Calculated properties

Q: What does r²SCAN on HSE06 geometries give for the v_O–v_Al center in theta-alumina (charge 0, spin 1/2, on the Al site with 4 O at a mean 1.77 Å and the O site with 3 Al at a mean 1.83 Å, about Cs symmetry, nucleus: Al with 6 O at 1.88 to 1.96 Å, part of the defect, 3.6 Å from the atom with the most spin) (remark: the isotropic part lacks core polarization)?
A: The isotropic ²⁷Al hyperfine coupling a is -1.42 MHz and the axial ²⁷Al hyperfine coupling b (A∥ = a + 2b) is 0.40 MHz.

Task: estimate the DFT-HSE06 result for the point defect O_N in 2H-aluminum nitride (charge 0, spin 1/2, about Cs symmetry, nucleus: Al with 3 N at 1.88 to 1.94 Å and 1 O at 2.03 Å, with the most spin, mean of 2 alike) (remark: this charge is never the stable one; the isotropic part lacks core polarization).
Answer: isotropic ²⁷Al hyperfine coupling a 200 MHz and axial ²⁷Al hyperfine coupling b (A∥ = a + 2b) 16.7 MHz